Computed values

HSE06 ΔSCF on r²SCAN+rVV10 geometries predicts that an N atom (bonded to 2 C and Sn, and to Hf of the surface; one of 2 alike) of intact adsorbed Sn(NMe2)4 on surface-hydroxylated m-HfO2(-111) (2.3 OH_t and 2.3 OH_br per nm²) (adsorbate coverage of 0.76 per nm²) (remark: not checked against measurements; at best metastable, as a reacted form is lower) has a N 1s XPS peak shift in binding energy, referenced to the N site bonded to 2 C and Sn in the gas-phase TDMASn precursor of -0.14 eV.
r²SCAN ΔSCF on r²SCAN+rVV10 geometries predicts that an N atom (in C7H11NZr; bonded to 2 C and Zr; accepting an H bond from O) of the adsorbed product of the step O-H* + O-Zr(C5H5)(NMe2)2* → (O)2Zr(C5H5)(NMe2)* + HNMe2 (earlier: ZrCp(NMe2)3 binds at O-H and loses NMe2 as HNMe2) on a-SiO2 functionalized with OH at 4.1 groups/nm² (adsorbate coverage of 0.69 per nm²) (remark: not checked against measurements; one small patch, and a learned potential made the glass; the surface is metastable, as it has a lower form; the product may have lower forms) has a nitrogen 1s core-level binding-energy shift relative to gas-phase CpZr(NMe2)3 N bonded to 2 C and Zr, averaged over 3 atoms of 1.05 eV, an initial-state part of the N 1s shift (relative to N bonded to 2 C and Zr in gaseous ZrCp(NMe2)3, a mean over 3 such atoms) of 1.54 eV and a final-state (screening) part of the N 1s shift (relative to N bonded to 2 C and Zr in gaseous ZrCp(NMe2)3, a mean over 3 such atoms) of -0.49 eV.